At the harmonic transition-state theory on RPBE//rev-vdW-DF2 level, the reaction Co(Me-amd)2* → Co(CH3NC(CH3)NCH2)(Me-amd)* + H* on Co(0001) (Me-amd: N,N'-dimethylacetamidinate) shows a log10 of the backward rate constant in s⁻¹ (300 °C, per site at unit coverages) of 7.4 and a log10 of the reaction probability per collision from the gas (300 °C) of -21.0. According to rev-vdW-DF2//r2SCAN+rVV10, the etch step *TaCl3 + *Cl → TaCl4(g) (the Ta is an adatom, and takes Cl from the terrace) on Ta(110) with 4.9×10¹⁴ Cl/cm² on its terrace (1.23 nm² surface cell) (remark: not checked against measurements; a higher saddle may lie on the way; the product is barely a minimum) has a reverse barrier (from the adsorbed products) of 0.01 eV. At the LAK on r2SCAN geometries level, an In atom (neighbours O at 2.06, 2.07, 2.17 and 2.21 Å; nearest metal In at 2.93 Å; 1.86 Å from the defect) with the most spin in its sphere at an O vacancy (charge +1; the missing O was bonded to 2 In and 1 Zn; nearest metals In at 1.9 Å, In at 1.9 Å, Zn at 2.9 Å, Zn at 3.4 Å and Ga at 3.6 Å) in a-InGaZnO₄ (remark: not checked against measurements; a learned potential made the glass; the isotropic part lacks core polarization; this form is never the stable one in HSE06) shows an isotropic ¹¹⁵In hyperfine coupling of 2216 MHz, a principal ¹¹⁵In hyperfine value (smallest in size) of 2125 MHz, a principal ¹¹⁵In hyperfine value (middle in size) of 2129 MHz and a principal ¹¹⁵In hyperfine value (largest in size) of 2395 MHz. At the r2SCAN+rVV10 level, the reaction As (adatom) + P (top layer) → As (top layer) + P (adatom) (incorporation of an adatom) on pristine (110) facet of InP (1.47 nm² supercell) (remark: charges from the smooth valence density) shows a Bader charge of the As atom (as an adatom) of -0.21 e and a Bader charge of the As atom (in the top layer) of -0.60 e. According to rev-vdW-DF2, CC(O)O* → CO₂* + C* on Ir(111) (remark: this method missed its lab check) has an activation barrier from the adsorbed reactant of 0.53 eV. According to r2SCAN+rVV10, atomic N adsorbed on bare α-Al2O3(0001) (coverage 0.73 per nm²) has a net Bader charge on the adsorbate of -0.53 e, a vacuum level shift on adsorption of 0.15 eV and a magnitude of the adsorbate's Hirshfeld spin moment of 0.82 μB. According to r2SCAN + SOC, Ir₂ZnB₂ in I4/mmm (relaxed using the r2SCAN functional) has a mean Fermi velocity of 5.49 ×10⁵ m/s. At the B3LYP-D4/C-PCM level, the third intermediate in the aqueous cleavage of the Si-O bond of SiF3-OSi(CH3)3 (a cluster model of a silylated oxide or low-k film) by H3PO4 (3 further explicit waters, etchant at 1 mol/L, associative path; at this point: adduct) shows a Si-O distance (bond to the leaving group) of 1.838 Å. At the r2SCAN level, the Ag_Al defect in ordered In₀.₁₂₅Al₀.₈₇₅N in Cm (chemically ordered alloy, 2a site, 4 N neighbors, mean bond length 1.91 Å) (remark: this charge state isn't settled) shows a distance from the Ag atom to its nearest neighbour, N (charge +1) of 2.15 Å, a displacement of the Ag atom from the lattice site (charge +1) of 0.03 Å, a distance from the Ag atom to its nearest neighbour, N (charge 0) of 2.17 Å and a displacement of the Ag atom from the lattice site (charge 0) of 0.01 Å. At the LAK level, RhGa₃ in Cmcm (DFT-r2SCAN optimised structure, a_0 < c_0 < b_0) shows a ballistic conductance per area (across the (001) plane) of 0.484 ×10¹⁵ S/m², a ballistic conductance per area (across the (100) plane) of 0.369 ×10¹⁵ S/m², a ballistic conductance per area (across the (010) plane) of 0.481 ×10¹⁵ S/m², a ballistic conductance per area (across the (110) plane) of 0.405 ×10¹⁵ S/m², a ballistic conductance per area (across the (101) plane) of 0.398 ×10¹⁵ S/m² and a ballistic conductance per area (across the (011) plane) of 0.470 ×10¹⁵ S/m². According to RPBE//PBE0-D3(BJ), the gas-phase reaction AlH2F → AlH + HF (remark: the same calculation in ωB97M-V missed its lab check) has a reaction enthalpy at 298 K of 279.8 kJ/mol. According to r2SCAN+rVV10//rev-vdW-DF2, the CH₃C(O)NC* + O* → CH₂C(O)NC* + OH* step on the (111) surface of Ni (remark: not checked against measurements) has a reaction energy (each species adsorbed separately) of 0.59 eV. According to harmonic transition-state theory on r2SCAN+rVV10//rev-vdW-DF2, Ta(HBr)(NH₂)Br₂(ads) → Ta(NH₂)Br₂(ads) + HBr(ads) on ε-TaN(101̄1) (N termination) (remark: the same calculation in rev-vdW-DF2 missed its lab check on barriers; only an estimate, as no saddle converged) has a log10 of the backward rate constant in s⁻¹ (300 °C, per site at unit coverages) of 7.2. At the r2SCAN+rVV10 level, polar orthorhombic (Pca2_1) HfO₂, Sn on 3.12% of cation sites, uncompensated O vacancies on 3.12% of O sites (zero external stress, random alloy modelled by one Hf₃₁SnO₆₂ SQS) (remark: not checked against measurements) shows a computed band gap (counting any defect levels) of 1.97 eV. According to CCSD(T)//ωB97X-D3(BJ), e + ScCl₂(SH) → Cl + ScCl(SH)+ + 2e (dissociative ionization, gas phase) (remark: not checked against measurements) has a thermochemical threshold energy at 0 K of 12.17 eV. According to LDA, La/Al co-doped CaTiO₃ perovskite (6 La replacing Ca and 6 Al replacing Ti per 8 f.u.) (one quasi-random cell, stress-free, space group Amm2, pseudocubic axes a ≤ b ≤ c) (remark: the same calculation in r2SCAN+rVV10 missed its lab check) has a soft-mode frequency along a of 166 cm-1, a soft-mode frequency along b of 161 cm-1, a soft-mode frequency along c of 161 cm-1, a soft-mode share of the ionic permittivity along a of 0.47, a soft-mode share of the ionic permittivity along b of 0.29 and a soft-mode share of the ionic permittivity along c of 0.29.